Computed values

At the DFT (r2SCAN) level, AuBiAs2 (C2/m) shows a plasma frequency of 6.18 eV, a rms Fermi velocity of 10.8 ×10⁵ m/s, a resistivity times mean free path of 14.7 ×10⁻¹⁶ Ω m², a lowest plasma frequency of 5.50 eV, a highest plasma frequency of 7.29 eV and a resistivity times mean free path along best axis of 10.3 ×10⁻¹⁶ Ω m².
At the DFT (r2SCAN) level, tetragonal Ca₂Mn₃CuGe₄ (P-4m2) shows a volume of 18.5 Å³/atom.